Calculated properties

Task: estimate the PET-OMat-S (machine-learned potential) result for the tantalum niobium phosphide Ta2NbP3 (P-62c).
Answer: lowest optical phonon at the zone centre (negative if imaginary) -64.71 cm⁻¹

Q: What does DFT (PBE) give for GeSi3 (P3m1) (+1% biaxial strain in the (10-10) plane)?
A: The lowest optical phonon at the zone centre (negative if imaginary) is 88.90 cm⁻¹.

Q: What does PBE+D3(BJ) give for cubic GaAs (-0.8% uniaxial strain along [110])?
A: The lowest optical phonon at the zone centre (negative if imaginary) is 268.8 cm⁻¹.

Experiment gives Ba0.5Sr0.5TiO3 (alloy, Pm-3m) an electronic permittivity of 5.48 (298 K, square of refractive index, film deposited at 50% OMR, refractive index squared). Experiment gives Ba0.5Sr0.5TiO3 (alloy, perovskite, Pm-3m) a refractive index of 2.19 (film, at 850 nm, average over 800-900 nm, Swanepoel envelope).
Q: What does DFT (PBEsol) give for ordered Ba0.5Sr0.5TiO3 (I4mm) (+4.5% uniaxial strain along [100], other dimensions held)?
A: The lowest optical phonon at the zone centre (negative if imaginary) is -222.7 cm⁻¹, the mean electronic relative permittivity is 6.322 and the long-wavelength refractive index (mean over directions) is 2.514.

Task: estimate the DFT-LDA result for ordered ZnSe0.5Te0.5 (P3m1) (+1% uniaxial strain along [0001]).
Answer: lowest optical phonon at the zone centre (negative if imaginary) 44.75 cm⁻¹

Task: estimate the PBE+D3(BJ) result for cubic Li3Bi (-2.25% uniaxial strain along [111]).
Answer: lowest optical phonon at the zone centre (negative if imaginary) 209.5 cm⁻¹

Task: estimate the MACE-MPA-0 (machine-learned potential) result for Sb4PO4I (C2/m).
Answer: lowest optical phonon at the zone centre (negative if imaginary) -62.93 cm⁻¹

Q: What does MACE-MPA-0 (machine-learned potential) give for Zr2S3Se (Imm2)?
A: The lowest optical phonon at the zone centre (negative if imaginary) is 39.65 cm⁻¹.

Task: estimate the DFT (r2SCAN) result for a sheet of Sb2SeTe2 (+4.8% biaxial strain in its plane).
Answer: lowest optical phonon at the zone centre (negative if imaginary) 20.24 cm⁻¹

Task: estimate the DFT (PBE) result for hexagonal MoP (+2% biaxial strain in the (10-10) plane, other dimensions held).
Answer: lowest optical phonon at the zone centre (negative if imaginary) 358.5 cm⁻¹

Task: estimate the DFT (PBEsol) result for ordered Na0.5Li0.5AlO2 (C2/m) (+2.4% shear strain between [001] and [010]).
Answer: lowest optical phonon at the zone centre (negative if imaginary) 175.4 cm⁻¹

Q: What does DFT (PBEsol) give for MgZnO2 (P3m1) (-2% biaxial strain in the (10-10) plane)?
A: The lowest optical phonon at the zone centre (negative if imaginary) is 78.72 cm⁻¹, the mean electronic relative permittivity is 4.103 and the long-wavelength refractive index (mean over directions) is 2.026.

Q: What does Stillinger-Weber (force field) give for ordered Hg0.5Zn0.5Se (P3m1) (+3% shear strain between [11-20] and [1-100])?
A: The lowest optical phonon at the zone centre (negative if imaginary) is 55.83 cm⁻¹.

Q: What does PET-OMat-S (machine-learned potential) give for the zirconium chromium niobium nitride ZrCr2Nb2N5 (Imm2) (remark: not the ground state)?
A: The lowest optical phonon at the zone centre (negative if imaginary) is -173.5 cm⁻¹.

Q: What does MACE-MPA-0+D3(BJ) (machine-learned potential) give for ordered Hg0.5Zn0.5Te (P-4m2)?
A: The lowest optical phonon at the zone centre (negative if imaginary) is 26.31 cm⁻¹.

Task: estimate the PET-OMat-S (machine-learned potential) result for ordered In0.875Ga0.125As0.125Sb0.875 (Cm).
Answer: lowest optical phonon at the zone centre (negative if imaginary) 23.93 cm⁻¹